{"compound": "langasite-type calcium tantalum aluminum silicate", "system": "at 300 K", "method": "r2SCAN meta-GGA", "median free path ℓ of the phonons that carry heat [nm]": 1.8, "median velocity of the phonons responsible for heat conduction [km/s]": 2.0, "median lifetime of heat-carrying phonons [ps]": 0.93}
{"compound": "AgInGeSe4", "space_group": "I-4", "method": "r2SCAN+rVV10", "root-mean-square displacement of Ag along one axis at 298 K [Å]": 0.156, "root-mean-square displacement of In along one axis at 298 K [Å]": 0.121, "root-mean-square displacement of Ge along one axis at 298 K [Å]": 0.104, "root-mean-square displacement of Se along one axis at 298 K [Å]": 0.116}